{"formula": "MgThSe3", "sg": "Pnma", "xc": "r2SCAN+rVV10", "enthalpy of formation [eV per atom]": -1.79}
{"formula": "Sb2Po2Te", "sg": "R-3m, no. 166", "xc": "r2SCAN+D4", "enthalpy of formation [eV per atom]": -0.08}
{"formula": "zirconium(III) chloride (ZrCl3)", "sg": "C2/m, no. 12", "observed": "ZrCl3 (phase not stated): formation enthalpy = -719.6 kJ/mol", "xc": "r2SCAN+rVV10", "enthalpy of formation [eV per atom]": -2.11}
{"formula": "NbFeI6", "sg": "P1, no. 1", "xc": "r2SCAN+U+rVV10", "enthalpy of formation [eV per atom]": -0.50}